compound	space group	case	theory	remark	result
trigonal Ga2Zn2CaGe2	P-3m1	-	GGA-PBEsol	-	volumetric mass density 5.40 g cm⁻³; E_hull (compound itself excluded from the hull) 57 meV per atom; Fermi-level density of states 0.12 per eV per atom
triclinic SrGe2O5	P-1	start: r²SCAN, carriers: electrons	G₀W₀@r²SCAN, with spin-orbit coupling where it matters, averaged at 300 K, over all directions	-	⟨me*⟩ (G₀W₀) 0.34 m_e
hexagonal BeZr2BN	P63/mmc	-	r²SCAN	-	total magnetic moment per atom 0.00 μB/atom
rhombohedral TiGeO3	R-3	-	MPB, on r²SCAN with the gap of HSE06	-	minimum center-to-center spacing of two waveguides at a wavelength of 633 nm 762 nm
rhombohedral LiSiB3	R-3m	-	r²SCAN	-	bulk modulus B0 108 GPa
rhombohedral Sn2ZrSe4	R-3m	-	Boltzmann equation in r²SCAN+rVV10	without scattering by electrons; metallic, and in good metals electrons carry most of the heat; the lattice part leaves out scattering by electrons, so may be too high	anisotropy factor κ_lat(max)/κ_lat(min) at room temperature from the BTE with the r2SCAN meta-GGA 15.22; lowest principal lattice thermal conductivity at room temperature from the phonon Boltzmann equation with r2SCAN force constants 0.42 W m⁻¹ K⁻¹; lattice thermal conductivity (κxx + κyy + κzz)/3 at room temperature (r2SCAN, BTE) 4.41 W m⁻¹ K⁻¹
SrNi2Ge	Pmmn	-	r²SCAN	-	atomic volume 19.1 A^3/atom
trigonal Se3S	P3121	temperature: 600, bands: hse06, carriers: holes, doping: 19	perturbation theory (r²SCAN)	-	high-frequency dielectric constant used as input to AMSET 8.7
Ca3Rh5In	P-3m1	-	r²SCAN	-	modulus of elasticity in shear 49 GPa; elastic modulus (E) 129 GPa
rhombohedral ZnIr3Gd2 (0001) surface	R-3m	-	r²SCAN	-	WF 3.03 eV
rhombohedral WBO3	R-3c	-	r²SCAN	-	calculated direct band gap 1.59 eV; calculated Eg (with SOC) 1.33 eV
orthorhombic Sn3InAs	Pmn21	-	Meep, on r²SCAN	-	wire-grid extinction ratio (ER) at λ = 365 nm 47.4 dB; wire-grid transmission for the passed polarisation at 365 nm 61 %
rhombohedral lithium metavanadate	R3c	-	r²SCAN	-	atomic volume 9.4 A^3/atom
Nb12GaGe3	Fm-3	(201) surface	r²SCAN	-	E_surf 2.10 J/m2
Fe7Ga	I4/mmm	-	r²SCAN	-	volumetric mass density 8.07 g cm⁻³; E_hull (compound itself excluded from the hull) 3 meV per atom; cohesive energy of the solid 4.50 eV atom⁻¹; Fermi-level density of states 0.52 per eV per atom
orthorhombic SrLiSb	Pnma	-	r²SCAN+rVV10	-	volumetric mass density 4.41 g cm⁻³; E_hull (compound itself excluded from the hull) -86 meV per atom; cohesive energy of the solid 3.26 eV atom⁻¹
Ag3Au3Ge10P12	C2	-	r²SCAN+rVV10	-	total magnetic moment per atom 0.00 μB/atom
orthorhombic Al2Ba3Sb4	Fdd2	-	r²SCAN	-	bulk modulus B0 33 GPa
pyrite-type zinc diselenide	-	-	r²SCAN+rVV10	-	modulus of elasticity in shear 33 GPa; elastic modulus (E) 86 GPa
orthorhombic Hf2Ba2Ge3O12	P212121	-	r²SCAN	-	volumetric mass density 6.19 g cm⁻³; E_hull (compound itself excluded from the hull) 19 meV per atom; cohesive energy of the solid 6.08 eV atom⁻¹
tetragonal K3O2I	P4/mmm	-	r²SCAN+rVV10	-	bulk modulus B0 26 GPa
tetragonal CrSrO2	P4/mmm	-	r²SCAN+U	-	volumetric mass density 5.22 g cm⁻³; E_hull (compound itself excluded from the hull) 37 meV per atom
orthorhombic BiLaO2Te	Cmcm	-	r²SCAN with the gap of HSE06, with independent particles	-	optical constant k of the film at 248 nm 2.03; film refractive index at 248 nm 2.28
monoclinic MgCaN	C2/m	-	r²SCAN	-	modulus of elasticity in shear 23 GPa; elastic modulus (E) 59 GPa